Simulation summary

1. substitutional zinc (Zn_Al) near the interface in an amorphous Al<sub>2</sub>O<sub>3</sub>-on-InGaZnO<sub>4</sub> stack, both layers amorphous, 0.0 Å into the amorphous InGaZnO4 from interface 1, at a site bonded to 5 O: r2SCAN meta-GGA (remark: one site in one model; the glass itself may hold the carrier; involves a charge at which the stack's own anions bond to each other; the same calculation in HSE06 missed its lab check) +1/-1 CTL referenced to the VBM of amorphous InGaZnO<sub>4</sub> 0.57 eV
2. substitutional N on an O site with added F near the amorphous SiO<sub>2</sub>/amorphous InGaZnO<sub>4</sub> interface, 6.5 Å into the amorphous InGaZnO4 from interface 1: r2SCAN meta-GGA (remark: one site in one model; a metastable level in HSE06; the glass itself may hold the carrier; includes a wider rearrangement of the stack; its depth differs with its charge; the same calculation in HSE06 missed its lab check) 0/-1 CTL referenced to the VBM of amorphous InGaZnO<sub>4</sub> 1.35 eV